First-principles data

1. Si dangling bond with two Si and one O back bonds near the Si(001)/Al2O3 interface, 0.6 Å into the Si from interface 1, the upper (001) face of Si against Al2O3, total charge 0, reaction: Si-H + NH3 → Si-NH2 + H2: DFT-r2SCAN (remark: one path at one site in one model; the bonds that change differ from those named; the products have a lower arrangement; not checked against measurements) energy of the final state relative to the neutral passivated site alone and NH3 in the gas 0.66 eV